With OFR2, we obtain for a neutral indium-on-niobium antisite (In_Nb) in InFe2Nb [Fm-3m, cubic] (pure-element reservoirs, 32-atom supercell) (remark: doubtful: it includes the strain energy of another functional's geometry) an energy of formation of 1.91 eV.